Task: estimate the r2SCAN meta-GGA result for IrNi3Si4 [Pm] (-1.5% biaxial strain in the (010) plane).
Answer: D(E) averaged from about 0.2 eV below to about 0.2 eV above EF 0.259 states/eV per atom, strain energy per atom 3.620 meV per atom and avg. in-plane stress (+ = tension) -3.333 GPa

Q: What does MACE-MPA-0 (machine-learned potential) give for LuNbO4 [Pmc21]?
A: The minimum optical phonon frequency ω_min at the Γ point (imaginary modes negative) is 77.98 cm-1.

Q: What does DFT (PBEsol) give for InCsCl4 [P4_2/nmc, #137] (-1.5% (001) biaxial strain)?
A: The calculated minimum direct band gap is 3.741 eV.

Q: What does DFT-LDA give for TiS2 [P-3m1, #164]?
A: The D(E) averaged from about 0.2 eV below to about 0.2 eV above EF is 0.211 states/eV per atom and the average vF is 3.581 10⁵ m/s.